Calculated properties

Within r²SCAN, La₂Fe₂S₅ (Cmc2₁) (for T = 300 K) is found to have a heat-carrier mean free path (median) of 6.9 nm, a median group speed of heat-conducting phonon modes of 2.4 km/s and a median heat-carrier lifetime of 2.9 ps.
NiGaAlO₄ (Imma) (for T = 300 K) was studied in r2SCAN+U, where its heat-carrier mean free path (median) equals 170 nm, its median group speed of heat-conducting phonon modes equals 4.5 km/s and its median heat-carrier lifetime equals 35 ps.
Ca₂AsI (R3̄m) (for T = 600 K) was studied in r2SCAN+rVV10, where its heat-carrier mean free path (median) equals 4.7 nm, its median group speed of heat-conducting phonon modes equals 2.0 km/s and its median heat-carrier lifetime equals 2.8 ps.
Within r²SCAN, CuAlTeSe (I2₁2₁2₁) (for T = 600 K) is found to have a heat-carrier mean free path (median) of 59 nm, a median group speed of heat-conducting phonon modes of 2.2 km/s and a median heat-carrier lifetime of 21 ps.
SrP3 (C2/m) (at 600 K) was studied in r²SCAN, where its heat-carrier mean free path (median) equals 16 nm, its median group speed of heat-conducting phonon modes equals 2.9 km/s and its median heat-carrier lifetime equals 4.9 ps.
Within r2SCAN+rVV10, defect chalcopyrite CdGa₂Te₄ (for T = 600 K) is found to have a heat-carrier mean free path (median) of 38 nm, a median group speed of heat-conducting phonon modes of 1.6 km/s and a median heat-carrier lifetime of 22 ps.
Within r²SCAN, Ca5In2P6 (Pbam) (at 300 K) is found to have a heat-carrier mean free path (median) of 33 nm, a median group speed of heat-conducting phonon modes of 2.9 km/s and a median heat-carrier lifetime of 9.6 ps.
Ti2Cu (I4/mmm) (at 600 K) was studied in r²SCAN, where its heat-carrier mean free path (median) equals 4.8 nm, its median group speed of heat-conducting phonon modes equals 3.0 km/s and its median heat-carrier lifetime equals 1.7 ps.
Within r2SCAN+U, Ni2PdF6 (P42/mnm) (at 300 K) is found to have a heat-carrier mean free path (median) of 24 nm, a median group speed of heat-conducting phonon modes of 2.5 km/s and a median heat-carrier lifetime of 8.7 ps.
MnF₃ (C2/c) (for T = 600 K) was studied in r2SCAN+U, where its heat-carrier mean free path (median) equals 3.7 nm, its median group speed of heat-conducting phonon modes equals 2.5 km/s and its median heat-carrier lifetime equals 1.4 ps.
Within r²SCAN, ordered CaSe₀.₂S₀.₈ (C2/m) (for T = 300 K) is found to have a heat-carrier mean free path (median) of 35 nm, a median group speed of heat-conducting phonon modes of 3.0 km/s and a median heat-carrier lifetime of 11 ps.
Mg₂ZnMoN₄ (I4̄2m) (for T = 600 K) was studied in r²SCAN, where its heat-carrier mean free path (median) equals 59 nm, its median group speed of heat-conducting phonon modes equals 3.8 km/s and its median heat-carrier lifetime equals 15 ps.
Within r²SCAN, BaCu(CO₃)F₂ (Pbcm) (for T = 300 K) is found to have a heat-carrier mean free path (median) of 15 nm, a median group speed of heat-conducting phonon modes of 2.4 km/s and a median heat-carrier lifetime of 4.7 ps.
Within r2SCAN+rVV10, zincblende GaSb (F4̄3m) (for T = 600 K) is found to have a heat-carrier mean free path (median) of 180 nm, a median group speed of heat-conducting phonon modes of 2.3 km/s and a median heat-carrier lifetime of 100 ps.
Within r²SCAN, clinopyroxene ZnSiO₃ (C2/c) (for T = 600 K) is found to have a heat-carrier mean free path (median) of 1.4 nm, a median group speed of heat-conducting phonon modes of 2.9 km/s and a median heat-carrier lifetime of 0.60 ps.
LaZnAsSe (R-3m) (at 300 K) was studied in r2SCAN+rVV10, where its heat-carrier mean free path (median) equals 30 nm, its median group speed of heat-conducting phonon modes equals 1.7 km/s and its median heat-carrier lifetime equals 14 ps.
DyP₅ (P2₁/m) (for T = 300 K) was studied in r²SCAN, where its heat-carrier mean free path (median) equals 80 nm, its median group speed of heat-conducting phonon modes equals 2.9 km/s and its median heat-carrier lifetime equals 24 ps.
Zn3CoFe8O16 (P-4m2) (at 300 K) was studied in r2SCAN+U, where its heat-carrier mean free path (median) equals 200 nm, its median group speed of heat-conducting phonon modes equals 3.7 km/s and its median heat-carrier lifetime equals 37 ps.
ordered GaAs₀.₂₅P₀.₇₅ (P4̄3m) (for T = 600 K) was studied in r²SCAN, where its heat-carrier mean free path (median) equals 160 nm, its median group speed of heat-conducting phonon modes equals 3.0 km/s and its median heat-carrier lifetime equals 51 ps.
Al₂SiTe (I4̄2d) (for T = 600 K) was studied in r2SCAN+rVV10, where its heat-carrier mean free path (median) equals 87 nm, its median group speed of heat-conducting phonon modes equals 2.6 km/s and its median heat-carrier lifetime equals 33 ps.
Within r2SCAN+rVV10, BaGaAlTe₄ (P4/nbm) (for T = 300 K) is found to have a heat-carrier mean free path (median) of 38 nm, a median group speed of heat-conducting phonon modes of 1.6 km/s and a median heat-carrier lifetime of 23 ps.
Within r²SCAN, parsonsite (Pb₂UO₂(PO₄)₂) (for T = 300 K) is found to have a heat-carrier mean free path (median) of 12 nm, a median group speed of heat-conducting phonon modes of 1.7 km/s and a median heat-carrier lifetime of 8.0 ps.
Within r²SCAN, ZnBeSe₂ (P3m1) (for T = 300 K) is found to have a heat-carrier mean free path (median) of 110 nm, a median group speed of heat-conducting phonon modes of 2.5 km/s and a median heat-carrier lifetime of 41 ps.
Within r2SCAN+U, SrNi₂(PO₄)₂ (P1̄) (for T = 600 K) is found to have a heat-carrier mean free path (median) of 8.5 nm, a median group speed of heat-conducting phonon modes of 3.1 km/s and a median heat-carrier lifetime of 2.7 ps.